Compound	Symmetry	Case	Theory	Calculated E<sub>g</sub>^dir [eV]
ordered Ge<sub>0.5</sub>Si<sub>0.5</sub>O<sub>2</sub> (110) surface	C222<sub>1</sub>, No. 20	d<sub>slab</sub> = 15.0 Å	DFT-LDA	4.177